Calculated properties

α-aluminium oxide, silicon-magnesium pair (SiAl–MgAl), charge +1, spin 1/2, about C1 symmetry, nucleus: Al with 6 O at 1.83 to 2.05 Å, 2.05 Å from the atom with the most spin by PBEsol on HSE06 geometries (remark: the isotropic part lacks core polarization) → a_iso(²⁷Al) -7.61 MHz, ²⁷Al anisotropic hyperfine constant b (A∥ = a + 2b) 0.40 MHz
β-Si3N4(0001) with NH2 and NH coverages of 6.0 and 6.0 nm⁻², band of the symmetric N-H stretch of weakly hydrogen-bonded NH2 bonded to Hf and Si (one mode per cell) at the reacting site before the step N-HfCl3* + N2H4 → N-HfCl2(NHNH2)* + HCl (earlier: HfCl4 binds at N-H and loses Cl as HCl), 1.5 nm² surface cell by rev-vdW-DF2 (remark: such values missed their lab check in r2SCAN+rVV10) → harmonic vibrational frequency 3349 1/cm
amorphous InGaZnO_x (In/Ga/Zn molar ratio 1/1/2), In atom (bonded to 6 O; to 5 O without the defect; 3.94 Å from the defect) at an O vacancy (charge +2; the missing O was bonded to 4 Zn; nearest metals Zn at 1.9 Å, Zn at 2.2 Å, Zn at 2.4 Å, Zn at 2.7 Å and Zn at 2.9 Å) by LAK on r2SCAN geometries (remark: such values missed their lab check, which had only other elements; a learned potential made the glass) → indium-115 quadrupolar coupling C_Q 244 MHz
La diffusion along the Σ5 (210)[001] symmetric tilt grain boundary in fcc Rh by RPBE (remark: the same calculation in r2SCAN missed its lab check; may depend on the cell's width) → migration energy of the La interstitial or interstitialcy along [001] 1.78 eV, migration energy of the La interstitial or interstitialcy along [1-20] 1.78 eV
the reaction SiH3CH3* → CH3* + SiH3* on Si-terminated NiSi2(111) precovered with 15.6 Ni per nm², 1.15 nm² cell by optB88-vdW//rev-vdW-DF2 (remark: the same calculation in rev-vdW-DF2 missed its lab check on clean surfaces' barriers) → activation barrier relative to the adsorbed reactant 0.85 eV, reverse activation energy relative to the separately adsorbed products 0.53 eV, E_TS relative to the gas-phase reactant -0.54 eV
diamond cubic elemental silicon, nitrogen-carbon pair (N_{i}–C_{Si}), spin magnetic moments of 0 and 1 μB in charge states +1 and 0, respectively by r2SCAN (remark: such energies were too low in their lab check) → vertical emission energy for radiative electron capture at charge state +1 0.45 eV, vertical optical ionization energy, hole to the valence band, initial charge state +1 0.32 eV
A-type lanthanum(III) oxide, carbon on the lanthanum site (CLa), spin magnetic moments of 2 and 1 μB in charge states +3 and +2, respectively by HSE06 + one-dimensional multiphonon theory (remark: the same atoms are lower as another defect; the host also self-traps holes; such values missed their lab check badly, and real capture can be far faster) → σ_p (direct multiphonon, 300 K, q = +2) 1.1e-19 cm², σ_p (direct multiphonon, 150 K, q = +2) 3.1e-21 cm², σ_p (direct multiphonon, 450 K, q = +2) 5.9e-19 cm², direct multiphonon rate coefficient for hole capture at room temperature into the defect with initial charge q = +2 8.8e-13 cm³/s, local Arrhenius activation energy of the cross-section for capturing a hole at charge +2, near 300 K 0.12 eV
Ga-Zn-O in the amorphous phase (Ga:Zn at. ratio 1:2), metal atom (of those within 4 Å) whose 1s level changes most at interstitial H (charge +1) by LAK ΔSCF on r2SCAN geometries (remark: not checked against measurements; a learned potential made the glass; without the cell's charged background, about 0.2 eV higher per unit of positive charge; some sites include a lasting rearrangement of the glass) → mean shift in Zn 2p core-electron binding energy (ΔCEBE) across 17 sites where the atom is zinc, measured from that element's average in the defect-free film 0.27 eV, minimum Zn 2p core-level binding-energy shift over 17 Zn sites (relative to the Zn mean in the defect-free film) -0.41 eV, Zn 2p chemical shift with respect to the average Zn 2p binding energy in the defect-free film, highest of 17 sites where that atom is zinc 1.07 eV
Ge at the (11-23)[1-100] symmetric tilt grain boundary in hcp Ru, substituting for Ru 2.0 Å from the boundary plane, one solute atom per 0.83 nm² by r2SCAN (remark: this method missed its lab check) → impurity segregation energy with respect to the substitutional position in bulk Ru (negative = attractive) -0.35 eV
Ta(NtBu)(NEt2)3 adsorbed on bare TiN(111), ending in Ti, coverage 0.68 per nm², intact by r2SCAN+rVV10 (remark: the slab's magnetism is unchecked; the slab's magnetism is probably much exaggerated; at best metastable, as a reacted form is lower in r2SCAN+rVV10) → largest Δr(C–N) upon adsorption 0.049 Å
4H-carborundum, palladium on the silicon site (PdSi), 4H polytype, Si(h) site, q = +2, no phonon-carrier scattering, defect concentration 1×10²⁰ cm⁻³ by HSE06 (partly with r2SCAN force constants) + T-matrix and Boltzmann transport (remark: the same calculation in r2SCAN missed its lab check on dopants that give free carriers; the defect's scattering is probably a little low; from a small supercell, whose images affect the defect strongly) → average phonon-defect relaxation rate 1/τ at 2 THz, force-constant change only 0.17 ns⁻¹, average phonon-defect relaxation rate 1/τ at 3 THz, force-constant change only 0.87 ns⁻¹, average phonon-defect relaxation rate 1/τ at 4 THz, force-constant change only 3.0 ns⁻¹, average phonon-defect relaxation rate 1/τ at 6 THz, force-constant change only 31 ns⁻¹, average phonon-defect relaxation rate 1/τ at 8 THz, force-constant change only 140 ns⁻¹, average phonon-defect relaxation rate 1/τ at 12 THz, force-constant change only 79 ns⁻¹
CH3OH* + F* → CH3O* + HF* on Mo(321) (10.8 F/nm² precoverage), supercell area of 1.11 nm² by r2SCAN+rVV10//rev-vdW-DF2 (remark: the same calculation in rev-vdW-DF2 missed its lab check on clean surfaces' barriers) → activation barrier from reactants adsorbed at infinite separation 0.27 eV, reverse activation energy relative to the separately adsorbed products 0.39 eV
S on N's site with added H near the interface of Si3N4 on the polar faces of GaN, 3.9 Å deep in GaN, interface 1, Ga-face (0001) GaN/Si3N4 by r2SCAN (remark: one site in one model; the same calculation in HSE06 missed its lab check) → E(+2/0) − E_V, with E_V of GaN 2.03 eV
Ga-Zn-O in the amorphous phase (Ga:Zn at. ratio 1:5), Ga atom (bonded to 5 O; to 4 O without the defect; 3.47 Å from the defect) at an O vacancy holding two H (charge +2; as one H on metal and a hydroxyl; the missing O was bonded to 1 Ga and 3 Zn; nearest metals Ga at 1.8 Å, Zn at 1.9 Å, Zn at 2.5 Å, Ga at 3.2 Å and Zn at 3.2 Å) by HSE06 on r2SCAN geometries (remark: such values missed their lab check; a learned potential made the glass) → ⁷¹Ga C_Q 9.6 MHz
extra Ir atom in organosilicate glass (SiCOH) with one methyl group to each Si, charge state q = +2, electron chemical potential at midgap, average over the cells' most stable sites by DD-PBE0 on r2SCAN geometries (remark: not checked against measurements; the glass is a bond-switching model; this method may prefer other sites) → E_sol vs. isolated Ir atom 0.83 eV
HNMe2 adsorbed on hydroxylated monoclinic ZrO2(001), with 7.5 bridging OH per nm², 0.93 intact molecules per nm² by r2SCAN+rVV10 → surface deformation energy 0.33 eV, adsorbate contribution to the deformation energy 0.03 eV, adsorbate-surface interaction energy relative to the deformed fragments -1.50 eV, non-local van der Waals contribution to the adsorption energy -0.35 eV
Al2O3/Ge(001) interface with Sb substituting the Ge of a dangling bond backed by two Ge and one O, d = 0.8 Å into Ge, interface 1: upper Ge(001)/Al2O3 by r2SCAN (remark: one site in one model; one charge is only metastable; the same calculation in HSE06 missed its lab check) → Fermi energy relative to the Ge VBM at which charge states 0 and -1 are equally stable 0.33 eV, Fermi energy relative to the Ge VBM at which charge states -1 and -2 are equally stable 0.48 eV
amorphous InGaZnO4 with 6.9 OH/nm², band of the bend of OH bonded to Ga (mixed with the bend of OH bonded to two Zn; one mode per cell) at the reacting site before the step O-H* + O-SiH2(NEt2)* → (O)2SiH2* + HNEt2 (earlier: SiH2(NEt2)2 binds at O-H and loses NEt2 as HNEt2), 1.2 nm² surface cell by PBEsol (remark: not checked against measurements; one small patch, and a learned potential made the glass; rough, from few k-points) → infrared intensity per cell, sum of the two in-plane polarizations 86 km/mol
loss of one H from SiH2OC(CF3)(CHC(CF3)(O))* to form SiHOC(CF3)(CHC(CF3)(O))* and H* on iridium (100) by optB88-vdW//rev-vdW-DF2 (remark: not checked against measurements) → reaction energy with each species adsorbed separately -1.12 eV
gaseous (CF3CO)2O, name: trifluoroacetic anhydride by G0W0@ωB97X-D3(BJ)//ωB97X-D3(BJ) (remark: not checked against measurements) → ionisation energy of occupied level 15, counted from the highest, degenerate levels grouped 20.8 eV, ionisation energy of occupied level 16, counted from the highest, degenerate levels grouped 21.3 eV, ionisation energy of occupied level 17, counted from the highest, degenerate levels grouped 21.4 eV, ionisation energy of occupied level 18, counted from the highest, degenerate levels grouped 22.3 eV, ionisation energy of occupied level 19, counted from the highest, degenerate levels grouped 23.8 eV, ionisation energy of occupied level 20, counted from the highest, degenerate levels grouped 25.3 eV
amorphous InGaZnO_x (In/Ga/Zn molar ratio 2/3/1), O atom (bonded to 2 Ga and 1 Zn; 3.59 Å from the defect) at interstitial H (charge -1; as a hydroxyl; nearest metals In at 2.3 Å, Ga at 2.5 Å, Ga at 2.6 Å, Ga at 2.7 Å and Zn at 3.0 Å) by r2SCAN (remark: such values missed their lab check; a learned potential made the glass; metals trap two of the electrons, and in HSE06 such forms are almost never as stable as charge +1; includes a lasting rearrangement of the glass) → ¹⁷O QCC (C_Q) 6.79 MHz, electric field gradient asymmetry parameter 0.37
interstitial O in amorphous In-Ga-Zn oxide (In:Ga:Zn = 4:1:1), at a site where it rests at charge 0 as a peroxide ion, with O bonded to Zn at 2.08 Å, In at 2.16 Å, and O bonded to In at 2.18 Å, In at 2.31 Å, Zn at 2.36 Å by HISS (remark: a learned potential made the glass; not checked against measurements, and a related check on crystals missed; a single hole may be bound too weakly; one site in one model) → effective correlation energy U -1.14 eV
baddeleyite-type hafnium dioxide, zirconium-yttrium pair (ZrHf–YHf), charge 0, spin 1/2, about C1 symmetry, nucleus: O with 3 Hf at 2.05 to 2.17 Å, 2.62 Å from the atom with the most spin by DD-PBE0 on HSE06 geometries → ¹⁷O isotropic hyperfine coupling constant -14.9 MHz, anisotropic ¹⁷O hyperfine coupling constant b (A∥ = a + 2b) -16.0 MHz, e²qQ/h for ¹⁷O -1.45 MHz, spin density integrated over the atom's Voronoi cell 0.095 electrons
clean anatase-TiO2(101) slab, F atom (bonded to Ti of the surface; F-surface Ti 1.95 Å) of reacted NF3 (split into NO (with O from the slab, with no bond to the surface) and 3 × F (on Ti)), areal coverage of 0.86 per square nanometer by HSE06 ΔSCF on r2SCAN+rVV10 geometries (remark: not checked against measurements; other products may be lower; less sure, as electrons probably drifted into a level that the hole pulls down) → F 1s XPS chemical shift referenced to the F atom bonded to N in the free NF3 molecule -5.02 eV